We ran Meep, on r²SCAN on cubic Bi4InY3 (space group Pm-3m) and found that its wire-grid extinction ratio at 365 nm is 26.3 dB and its wire-grid transmittance at 365 nm is 65 %.

We ran r²SCAN, harmonic on KHg2F5 (space group P21/c) (element: F) and found that its lowest optical phonon at Γ (negative if imaginary) by r2SCAN is 45 cm⁻¹, its highest phonon at Γ without the LO shift by r2SCAN is 380 cm⁻¹, its lowest phonon among the waves that double the cell (negative if imaginary) by r2SCAN is 25 cm⁻¹, its most imaginary phonon (negative, or 0 if there is none) by r2SCAN is 0 cm⁻¹, its top of the phonon spectrum by r2SCAN is 389 cm⁻¹ and its mean phonon frequency by r2SCAN is 180 cm⁻¹.

When rhombohedral InFeBi2O6 (space group R3) is calculated with r²SCAN+U, the volume is 13.5 Å³ per atom.

We ran r²SCAN+rVV10 on monoclinic Ba3P (space group C2/m) (remark: the magnetic order is undecided) and found that its largest atomic moment is 0.06 μB, its magnetisation is 0.06 T and its size of the spin polarisation at Fermi level is 14 %.